Calculated properties

Compound; Space group; System; Theory; Surface energy per unit area [J m-2]
ScZr3(112) slab; I4/mmm, #139; -; PBE; 1.4
tetragonal WSi2(101) slab; I4/mmm, #139; -; r2SCAN; 2.3
L10 PtZn(100) slab; P4/mmm, #123; -; PBE; 1.6
BaIr2Ge2; I4/mmm; (001) surface; PBE; 0.7